* WAl5 [P6_322], Zn substitutional on Al (site 1 of 3), 1 in 40: r²SCAN N(E) within ~0.4 eV of EF 0.170 states/eV per atom
* Ca8PtIn2 [P-1], Ag substituting for In, 1 in 6: HSE06 N(E) within ~0.4 eV of EF 0.596 states/eV per atom
* fluorite-type PtSn2 [Fm-3m], In substituting for Pt, 1 in 8: r²SCAN (remark: doubtful) N(E) within ~0.4 eV of EF 0.438 states/eV per atom
* Ba2Sr3Ga5Sn [P-6m2]: OFR2 (remark: doubtful) N(E) within ~0.4 eV of EF 0.315 states/eV per atom
* NbW3Mo8 [Cmmm]: r²SCAN+SOC N(E) within ~0.4 eV of EF 0.521 states/eV per atom
* Ti4Al3 [Cmmm]: LDA N(E) within ~0.4 eV of EF 0.722 states/eV per atom
* LaIrZn [P31m]: PBEsol N(E) within ~0.4 eV of EF 0.502 states/eV per atom
* La2AgAl7 [P4mm], neutral La vacancy (next to 16 Al), 40-atom cell: SCAN+rVV10 N(E) within ~0.4 eV of EF 0.312 states/eV per atom
* ordered ZrSe1.5Te0.5 [C2/m]: rVV10 N(E) within ~0.4 eV of EF 0.222 states/eV per atom
* ZrTiMo2C4 [P-1], Nb substituting for Zr, 1 in 4: HSE06 N(E) within ~0.4 eV of EF 0.220 states/eV per atom
* CrB-type ScSi, W substitutional on Sc, 1 in 14: HSE06 N(E) within ~0.4 eV of EF 0.386 states/eV per atom
* ScNiNO [Pmmm], neutral H in an interstitial position, 32-atom cell: vdW-DF2 N(E) within ~0.4 eV of EF 0.315 states/eV per atom, M_tot per cell 0.068 μB, max. atomic spin moment ms 1.145 μB